{"formula": "Cd₂SnPbGe₂P₂As₂", "sg": "No. 1", "case": "under biaxial strain of -0.8% in the (100) plane", "xc": "MACE-MPA-0 (machine-learned potential)", "total energy per atom referenced to zero strain [meV/atom]": 0.523, "mean biaxial stress (tension positive) [GPa]": -0.426}
{"formula": "BiSbS₂F₂", "sg": "No. 31", "xc": "r²SCAN+D3(BJ)", "ρ_calc [g cm⁻³]": 6.409, "mean distance to the closest neighbouring atom [Å]": 2.430, "unit-cell parameter a [Å]": 3.847, "b-axis length [Å]": 6.760, "c-axis length [Å]": 8.626, "average bond length from Bi to its 6 closest atoms [Å]": 2.608}
{"formula": "ordered LaZn₁.₅Cd₀.₅", "sg": "No. 187", "xc": "HSE06", "average volume per atom [Å^3/atom]": 24}
{"formula": "TiMo5Si4", "sg": "P4/mmm", "xc": "HSEsol", "D(E) averaged from about 0.2 eV below to about 0.2 eV above E_F [states/eV per atom]": 0.538}
{"formula": "Ta₂W₂Ti", "sg": "No. 12", "xc": "PBEsol", "bulk elastic modulus [GPa]": 226}
{"formula": "Cs₃AsS₃", "sg": "No. 160", "xc": "PBEsol", "min. optical phonon freq. at Γ (imag. as negative) [1/cm]": 41.32, "⟨ε_∞⟩": 4.226, "static refractive index n(0) averaged over directions": 2.056, "optical birefringence (extraordinary minus ordinary)": -0.115}
{"formula": "normal spinel zinc orthostannate", "case": "at the lattice parameters of Zn₂PbO₄", "xc": "HSE06", "computed direct gap E_g,dir [eV]": 2.191}
{"formula": "SiN₂", "sg": "No. 205", "case": "under biaxial strain of -1.2% in the (001) plane", "xc": "PBEsol", "average volume per atom [Å^3/atom]": 7}